Ge(110):H with one H on every top-layer Ge atom, after uptake of 2.2 HCl per nm², lateral cell area of 1.36 nm² by r2SCAN+rVV10 (remark: a rebuilt layer, which a real surface needn't reach) => total number of ruptured back bonds in the cell 3